Calculated properties

Within r²SCAN+rVV10, a top Hf atom (originally bonded to 6 F; already out on the surface, 6.3 Å from its lattice site) carrying 1 C2H5 (the surface has 1 F fewer) on surface-fluorinated monoclinic HfO2(-111) (F coverage: 18.3 atoms/nm²) (in a rebuilt form of the surface, 1.31 nm² cell) (remark: the surface has many rebuilt forms, and lower ones may exist; the surface is metastable, as it has a lower form) is found to have a Bader net atomic charge (NAC) of Hf of 2.70 e, a combined Bader charge of the ligands of -0.49 e, an outward shift of the Hf atom of 0.05 Å, a shortest bond length between the Hf atom and the surface of 2.18 Å and a Nb(Hf–surface), remaining of 3.